Computed values

crystal, system, theory, remark, net Bader charge of the ruthenium atom in the ground state [e], "final-state partial charge on Ru from Bader analysis, including the charge of the core hole [e]"
Ru(0001) slab with an ordered (2×2) overlayer of O adatoms in threefold hcp positions (¼ monolayer), "surface Ru atom (bonded to 9 Ru, and to Br and Ti of the adsorbate; 1.2 Å below the adsorbate-free surface's top heavy atom) beside intact adsorbed TiBr4, areal coverage of 0.99 per square nanometer", r2SCAN on r2SCAN+rVV10 geometries, "partly dissociated, with a bond stretched by over 18%; at best metastable, as a reacted form is lower; a bond of the surface opens", -0.01, -0.29